First-principles data

| Crystal | Case | Method | Remark | Gibbs energy barrier at 25 °C (largest rise from the reactants or any minimum reached first) [kJ/mol] |
|---|---|---|---|---|
| Si-N bond-breaking reaction in wet etching of silicon nitride by aqueous HF plus H₃O⁺ (cluster model SiF₃-NHSiH₃) | associative alternative to the most favorable pathway found, 1 M etchant as a preformed complex, 3 added explicit waters | r²SCAN-D4/SMD//B3LYP-D4 | this method missed its lab check; rough, as a constrained structure stands in for a saddle; the vibrations don't confirm a saddle; a structure keeps a stray imaginary mode; ωB97M-V's Si-N barriers are far below those from measured etch rates | 59.4 |